Compound, Symmetry, Functional, Specific surface energy [J m-2]
cubic ThCu4Cd(3 3 1), "F-43m, cubic", r2SCAN, 1.6